Simulation summary

GaInZnO₄ [R3m, no. 160], Na substituting for Zn (NaZn), ordered approximant, net defect charge -1 e
functional: r2SCAN
d_NN(Na–O): 2.15 angstrom
spring constant for stretching between sodium and the closest oxygen atom: 4.2 eV/Å²
2nd to 4th shortest Na–O interatomic distance: 2.20 angstrom
k_stretch(Na–O) for the 2nd–4th closest O atoms to Na: 3.4 eV/Å²
5th shortest Na–O interatomic distance: 2.43 angstrom
bond-stretching force constant k between Na and its 5th closest O atom: 0.3 eV/Å²